| crystal | case | theory | lattice constant a [Å] | lattice constant b [Å] | mean distance to the nearest neighbour [Å] | height between the outermost atoms [Å] | shortest distance from Pb to its first shell of neighbours [Å] | longest distance from Pb to its first shell of neighbours [Å] |
|---|---|---|---|---|---|---|---|---|
| CdPb5O6 | 2D form, in-plane uniaxial ε = +0.5%, ⊥ shortest lattice translation | GGA-PBEsol | 4.242 | 11.54 | 2.250 | 2.494 | 2.274 | 2.370 |